Computed values

Crystal & Space group & Case & Method & Remark & Result \\
\hline
H$_{2}$O$_{2}$-driven Ga–As bond oxidation involving H$_{3}$O⁺ in aqueous medium for a cluster mimicking GaAs (Ga(OH)$_{2}$(H$_{2}$O)-AsH$_{2}$) & - & 1 mol dm⁻³ preassociated etchant, 3 further water molecules treated explicitly, oxidation in more than one elementary step & ωB97M-V/C-PCM//B3LYP-D4 & this method missed its lab check; the change with temperature is unreliable; probably too high, as this functional overestimates saddles with a long O-O bond; the metal has fewer neighbors than in many solids, so may react far more easily than its film; the metal may hold too few waters; ωB97M-V's barriers on metals are below measured ones & decadic logarithm of the Eyring–Polanyi rate per bond in s⁻¹ at 80 °C with the pre-formed etchant complex at 1 mol dm⁻³ -3.8 \\
ZB gallium arsenide & - & complex of antisite Ga on the As sublattice and substitutional B on the Ga site ($\mathrm{Ga_{As}}$–$\mathrm{B_{Ga}}$), charge +1, spin 1/2, about Cs symmetry, nucleus: Ga with 1 B at 2.09 Å and 2 Ga at 2.57 Å, part of the defect and with the most spin & DD-PBE0 on HSE06 geometries & probably depends on the cell's size; the isotropic part lacks core polarization & isotropic hyperfine parameter a(⁶⁹Ga) -53.8 MHz; ⁶⁹Ga anisotropic hyperfine parameter b (A∥ = a + 2b) 67.4 MHz \\
bare AlN(10-10) & - & ordered monolayer of the phosphonic acid C12H27O3P (R-PO(OH)2 → RPO3H* + H*, R = dodecyl, H* on a surface anion) & rev-vdW-DF2 & this kind of calculation missed its lab check; at one density or more, protons moved, so the layer isn't quite the equation's product; at one density or more, the molecules pull a cation off the surface, and may etch it & packing density with the lowest energy per molecule among 2.59, 3.24 and 4.32 3.24 molecules/nm² \\
entrance-channel complex of the gas-phase HfH$_{2}$F$_{2}$ + BH$_{3}$ → HfH$_{3}$F + BH$_{2}$F exchange reaction & - & spin multiplicity 1 & PBE0-D3(BJ)//ωB97X-D3(BJ) & not checked against measurements & enthalpy change from the free reactants at 298 K -233.2 kJ mol⁻¹ \\
GB diffusion of Cl in fcc Rh, Σ9 (114)[1$\bar{1}$0] symmetric tilt boundary & - & - & DFT (PBEsol) & the same calculation in r2SCAN missed its lab check & migration energy of the Cl–vacancy pair on Rh sites along [1$\bar{1}$0] 1.49 eV; migration energy of the Cl–vacancy pair on Rh sites along [22$\bar{1}$] 2.01 eV; barrier to chlorine migration by an interstitial or interstitialcy mechanism along [1$\bar{1}$0] 1.02 eV \\
F diffusion along the coincidence interface of Ir(111) with Ti-terminated TiN(111) & - & matched at 16:13 surface cells, rotated by 13.9°, TiN strained by 0.8% and 0.8% & DFT (PBEsol) & the same calculation in r2SCAN missed its lab check; an idealized interface & Q ∥ [$\bar{1}$01] (incl. any defect formation) 2.10 eV; Q ∥ [1$\bar{2}$1] (incl. any defect formation) 2.10 eV \\
molybdenum phosphide & P$\bar{6}$m2, no. 187 & N bound to the Mo vacancy, N neighboring 3 P and 1 Mo, vacancy creation included, reference states: N$_{2}$(g) for added N, elemental molybdenum for removed Mo & RPBE on rescaled r²SCAN geometries & not checked against measurements & solution energy without ZPE correction 4.05 eV; impurity solution energy after r2SCAN zero-point correction 4.08 eV \\
amorphous ternary oxide containing gallium and zinc in a mole ratio of 2 to 1 & - & O atom (bonded to 2 Ga and 1 Zn at 1.81 to 2.01 Å), undefected host, quenched structure no. 4 & DFT (r2SCAN) & such values missed their lab check; a learned potential made the glass & ¹⁷O C_Q 5.21 MHz; η (EFG) 0.63 \\
Cu substituting for Si at the Σ3 (112)[1-10] symmetric tilt grain boundary in fluorite CoSi2 & - & 2.89 solute atoms per nm² & LAK + Landauer transport & the same calculation in r2SCAN missed its lab check on pure metals' clean boundaries; may not be converged & solute-induced increase in specific grain boundary resistance 0 fΩ m²; specific resistance (resistance × area) 1.80 fΩ m²; mean reflection coefficient for electrons 59.3 %; area-normalized Landauer conductance 0.3288 ×10¹⁵ S/m² \\
amorphous multicomponent oxide with In, Ga and Zn cations in a mole ratio of 1:4:1 & - & O atom (bonded to 2 In and 1 Ga; 3.24 Å from the defect) at an O vacancy with one H 2.0 Å away (charge -1; as H on metal; the missing O was bonded to 1 In and 2 Ga; the metals nearest to the vacant site are Ga at 1.5 Å, In at 1.6 Å, Ga at 2.3 Å, Ga at 3.3 Å and Zn at 3.6 Å) & DFT (r2SCAN) & such values missed their lab check; a learned potential made the glass; metals trap two of the electrons, and in HSE06 such forms are almost never as stable as charge +1 & ¹⁷O C_Q 5.55 MHz; η (EFG) 0.27 \\
amorphous ternary oxide containing gallium and zinc in a mole ratio of 1 to 2 & - & O atom (neighbours Ga at 1.89 Å (which has 4 O), Zn at 2.00 Å (4 O), Zn at 2.04 Å (3 O), Zn at 2.11 Å (5 O); 2.8 Å from the defect) at an O vacancy (charge +2; the missing O was bonded to 1 Ga and 3 Zn; nearest metals Zn at 2.1 Å, Zn at 2.3 Å, Zn at 2.5 Å, Ga at 3.1 Å and Zn at 3.3 Å) & r²SCAN with half a core hole & such values missed their lab check; a learned potential made the glass; includes a lasting rearrangement of the glass & O K-edge XANES onset shift (same atom, with defect minus without) 0.03 eV; O K-edge XANES centroid shift (same atom, with defect minus without) 0.32 eV \\
amorphous multicomponent oxide with In, Ga and Zn cations in a mole ratio of 1:2:1 & - & Ga atom (bonded to 4 O at 1.84 to 1.91 Å) (the higher in coupling of 2 such), undefected host, quenched structure no. 6 & DFT (r2SCAN) & such values missed their lab check; a learned potential made the glass & ⁷¹Ga quadrupole coupling constant (C_Q) 33.0 MHz; η (EFG) 0.53 \\
the reaction CH2C(O)CHC(CH)O* → CH2CCHC(CH)O* + O* on Al/Ru-terminated RuAl(110) & - & - & r²SCAN+rVV10//rev-vdW-DF2 & not checked against measurements; the slab's lower magnetic state isn't used & reaction energy relative to isolated adsorbed species, without coadsorbate interactions -0.44 eV \\
antipolar orthorhombic (Pbca) Hf0.5Zr0.5O2 with Al on 12.5% of the cation sites and compensating vacancies on 3.12% of the O sites & - & clamped to the polar phase's (001) plane at -2% biaxial strain, in its own lowest orientation, one quasi-random Hf14Zr14Al4O62 cell & r²SCAN+rVV10 & - & mean Bader net atomic charge on aluminum 2.59 e; mean Bader net atomic charge on hafnium 2.72 e; mean Bader net atomic charge on zirconium 2.68 e; mean Bader net atomic charge on oxygen -1.39 e \\
Si DB with Si_2O backbonding near the HfO$_{2}$/Si(001) interface & - & 0.6 Å into the Si from interface 2, the lower (001) face of Si against HfO2, total charge 0, reaction: Si• + H2O → Si-OH + H & DFT (r2SCAN) & one path at one site in one model; the released atom ends up bonded, not free; the start was held apart, and is no minimum; more than one step, with one saddle converged; the path dips below its start; only H's modes are counted; not checked against measurements & zero-point vibrational energy (ZPVE) correction to the forward barrier height, with H -0.191 eV; ΔZPE of the forward barrier for D -0.135 eV; ZPE(transition state) − ZPE(final state) for hydrogen -0.071 eV; ZPE(transition state) − ZPE(final state) for deuterium -0.050 eV; zero-point energy contribution to ΔE of reaction, with hydrogen -0.120 eV; change in reaction energy due to zero-point energy, deuterated -0.085 eV \\
dissociation of adsorbed SiH$_{2}$I$_{2}$ into adsorbed SiHI$_{2}$ and H on the Br-covered, Si-terminated Mo$_{3}$Si(110) surface (7.4 Br nm⁻²) & - & 1.35 nm² surface supercell & rev-vdW-DF2 & this method missed its lab check on clean surfaces' barriers; the layer rearranges into a higher form than its reference, and a lower one may exist; only an estimate, as no saddle converged & E$_{a}$ from the adsorbed reactant 0.87 eV \\
amorphous In2O3 & - & nearest metal to an H on metal at an O vacancy holding two H (charge 0) & r²SCAN ΔSCF & not checked against measurements; a learned potential made the glass; some sites aren't minima in HSE06; some sites include a lasting rearrangement of the glass & mean In 3d core-level binding-energy shift over 14 In sites (relative to the In mean in the defect-free film) 0.15 eV; In 3d BE shift vs. the defect-free film's In mean (lowest of 14 In sites) -0.30 eV; XPS binding-energy shift of In 3d from the indium average in the defect-free film (highest value among 14 sites where the probed atom is In) 0.55 eV; 1σ scatter in ΔE$_{B}$(In 3d) over 14 sites where the atom is In 0.24 eV; average In 3d BE shift for the 4 sites with 4 O and 1 H nearest neighbors (vs. the In mean in the defect-free film) 0.27 eV; average In 3d BE shift for the 6 sites with 5 O and 1 H nearest neighbors (vs. the In mean in the defect-free film) 0.00 eV \\
elementary step (CH$_{3}$)$_{3}$CNH$_{2}$* → CH$_{3}$C(CH$_{2}$)(CH$_{3}$)NH$_{2}$* + H* on Ru(0001) precovered with 1.9 cyclopentadienyl groups per nm² & - & 1.59 nm² surface supercell & rev-vdW-DF2 & - & C–H distance in the transition state, breaking bond 1.53 Å; magnitude of the TS imaginary frequency with the slab atoms held fixed 990 cm⁻¹; net Bader charge of the adsorbate at the transition state -0.11 e; zero-point energy contribution to the forward activation barrier -0.15 eV \\
amorphous multicomponent oxide with In, Ga and Zn cations in a mole ratio of 3:1:2 & - & O atom (neighbours Ga at 1.83 Å (which has 4 O), Ga at 1.96 Å (4 O), In at 2.16 Å (4 O); 2.37 Å from the defect) at interstitial H (charge -1; as H on metal; nearest metals Ga at 1.7 Å, In at 1.9 Å, In at 2.3 Å, Zn at 3.2 Å and Ga at 3.5 Å) & DFT (r2SCAN) & not checked against measurements; a learned potential made the glass; usually not the lowest form at this charge; without the cell's charged background, about 0.2 eV higher per unit of positive charge; with the core hole its sign may differ & initial-state chemical shift of the O 1s binding energy from its mean in the defect-free film 0.22 eV; defect-induced initial-state shift in the O 1s binding energy of the same atom -0.52 eV \\
gaseous Pt(PF3)4 & - & name: tetrakis(trifluorophosphine)platinum & binary-encounter-Bethe (BEB) theory on G0W0 levels//ωB97X-D3(BJ) & not checked against measurements & total electron ionization cross section at 10 eV 0.124 Å²; total electron ionization cross section at 12 eV 0.794 Å²; total electron ionization cross section at 15 eV 2.08 Å²; total electron ionization cross section at 20 eV 5.83 Å²; total electron ionization cross section at 30 eV 14.8 Å²; total electron ionization cross section at 50 eV 24.1 Å² \\
amorphous ternary oxide containing indium and gallium in a mole ratio of 3 to 1 & - & O atom (neighbours Ga at 1.88 Å (which has 4 O), In at 2.09 Å (5 O), In at 2.15 Å (5 O); 2.45 Å from the defect) at an O vacancy holding one H (charge +1; as H on metal; the missing O was bonded to 3 In and 1 Ga; nearest metals Ga at 1.8 Å, In at 2.2 Å, In at 2.3 Å, In at 2.8 Å and Ga at 3.4 Å) & DFT (r2SCAN) & such values missed their lab check; a learned potential made the glass & ¹⁷O C_Q 5.79 MHz; η (EFG) 0.40 \\
amorphous multicomponent oxide with In, Ga and Zn cations in a mole ratio of 10:1:1 & - & Zn atom (bonded to 5 O; to 4 O without the defect; 3.98 Å from the defect) at interstitial H (charge -1; as H on metal; nearest metals In at 1.9 Å, In at 2.1 Å, Ga at 2.3 Å, Ga at 2.6 Å and In at 2.8 Å) & DFT (r2SCAN) & not checked against measurements; a learned potential made the glass; usually not the lowest form at this charge; without the cell's charged background, about 0.2 eV higher per unit of positive charge; with the core hole its sign may differ & initial-state chemical shift of the Zn 1s binding energy from its mean in the defect-free film 0.00 eV; defect-induced initial-state shift in the Zn 1s binding energy of the same atom -0.06 eV \\
the reaction SiH(CH3)3* → Si(CH3)3* + H* on Ir(111) precovered with 3.1 acac per nm² & - & 1.61 nm² cell, acac: acetylacetonate & harmonic transition-state theory on r²SCAN+rVV10//rev-vdW-DF2 & the same calculation in rev-vdW-DF2 missed its lab check on clean surfaces' barriers; the layer has a lower arrangement that the search missed; the barrier may be too high, as the path starts above the reactants' lowest state; the layer rearranges into a higher form than its reference, and a lower one may exist; the search may have missed a lower arrangement of the layer; may be too fast, as any rise to the separated fragments isn't counted & log10(k$_{1}$/s⁻¹), forward step, T = 200 °C 1.5; log10(k$_{1}$/s⁻¹), forward step, T = 300 °C 2.9; log10(k$_{1}$/s⁻¹), forward step, T = 400 °C 3.9; log10 γ (reaction probability per gas-phase collision with the surface, no blocking by the layer, 300 °C) -9.9 \\
β-Ga2O3 & C2/m & Sr on Ga's site, charge +2, spin 3/2, on the Ga site with 6 O at a mean 2.00 Å, about Cs symmetry, nucleus: Sr with 7 O at 2.33 to 2.76 Å, part of the defect, 2.38 Å from the atom with the most spin & hybrid DFT (HSE06) & a lower, rearranged state exists; a state with opposed spins is lower; the ground state is unsure; the isotropic part lacks core polarization & ⁸⁷Sr Fermi contact constant a -3.24 MHz; axial hyperfine constant b(⁸⁷Sr) (with A∥ = a + 2b) -1.48 MHz \\
clean (100) surface of MgO & - & Ti atom (bonded to 4 O, and to O of the surface) of intact adsorbed Ti(OiPr)4, 0.57 nm⁻² coverage & r²SCAN ΔSCF on r²SCAN+rVV10 geometries & its lab check passed, but had no case like this; its calibration, in a metal, may not carry over; less sure, as electrons probably drifted into a level that the hole pulls down; less sure for a transition metal in a compound & Ti 2p3/2 core ionization energy (relative to the vacuum level of the surface with no adsorbate, calibrated using one experimental peak) 461.80 eV \\
amorphous In-Ga oxide (In:Ga = 1:5) & - & O atom (bonded to 1 In and 2 Ga at 1.84 to 2.36 Å), defect-free, quenched sample 5 & DFT (r2SCAN) & such values missed their lab check; a learned potential made the glass & ¹⁷O C_Q 4.04 MHz; η (EFG) 0.87 \\
gaseous AlH2I & - & name: dihydridoiodoaluminium & G0W0@ωB97X-D3(BJ)//ωB97X-D3(BJ) & - & electron binding energy of occupied level 1, numbered downward from the highest with degenerate levels taken together 10.0 eV \\
Si(100)-(2×1) with the dangling bond of each dimer atom saturated by H & - & gain peak (mostly the rock of CH3 bonded to O) in the infrared difference spectrum (after less before, reacting groups only, field normal to the surface, 20 cm-1 line width) of the step Si-H* + Hf(OMe)4 → Si-Hf(OMe)3* + MeOH, 1.2 nm² supercell & r²SCAN+rVV10 & not checked against measurements; the product may have lower forms & increase in infrared intensity per cell (equivalent single line of the same height) 8.6 km/mol \\
clean AlSb (110) & - & reaction AsH2C(CH3)3(g) → AsHC(CH3)3* + H* (dissociative adsorption; AsHC(CH3)3 goes to the Al atom and H to the Sb atom) at two bonded surface atoms (bare Al and bare Sb), surface cell area 1.61 nm² & transition-state theory on RPBE//r²SCAN+rVV10 & r2SCAN+rVV10 missed its lab check on barriers & log10(k/s⁻¹) from the adsorbed state at 400 °C 4.7; log10(k/s⁻¹) from the adsorbed state at 550 °C 6.2; log10(k/s⁻¹) from the adsorbed state at 700 °C 7.3 \\
amorphous ternary oxide containing gallium and zinc in a mole ratio of 1 to 5 & - & Zn atom (bonded to 4 O; 3.24 Å from the defect) at interstitial H (charge +1; as a hydroxyl; nearest metals Zn at 2.4 Å, Zn at 2.6 Å, Zn at 3.1 Å, Ga at 3.1 Å and Zn at 3.1 Å) & HSE06 on r²SCAN geometries & such values missed their lab check; a learned potential made the glass & ⁶⁷Zn quadrupole coupling constant (C_Q) 9.2 MHz \\
OH⁻ attack on a Hf(OH)F$_{2}$-OHf(OH)$_{3}$ cluster representing HfO$_{2}$ with Hf–O bond rupture in aqueous medium & - & hydrolysis reaction, 3 additional explicit waters, etchant concentration 1 mol/L & PBE0-D3(BJ)/SMD//B3LYP-D4 & this method missed its lab check; includes the metal's uptake of water; the metal may hold too few waters; forms with a further bridge, which can be much lower, were left out & Gibbs free energy of the reactant complex relative to the separated reactants at 25 °C -141.6 kJ mol⁻¹; activation free energy ΔG‡ for breaking the Hf-O bond at 25 °C (referenced to infinitely separated reactants) -83.0 kJ mol⁻¹; ΔG$_{PC}$ relative to isolated reactants (T = 25 °C) -99.2 kJ mol⁻¹ \\
(Mg, Hf)-codoped w-AlN with Mg on 8.33% and Hf on 8.33% of cation sites & - & (0001) film under -3% biaxial strain, one quasirandom Al$_{40}$Mg$_{4}$Hf$_{4}$N$_{48}$ supercell, lowest of the unconstrained polarization-reversal paths found, 48 f.u. reversed & HSE06 on r²SCAN+rVV10 geometries & not checked against measurements & energy barrier to polarisation reversal, ΔE$_{b}$ 89.6 meV per formula unit \\